1. rhombohedral Pd6S in R-3m: GFN1-xTB (tight binding) average volume per atom 15.4 Å^3/atom
2. orthorhombic Zr3TaAu8 in Immm: DFT-HSE06 near-Fermi-level density of states (DOS, window half-width ≈ 0.4 eV) 0.360 states/eV per atom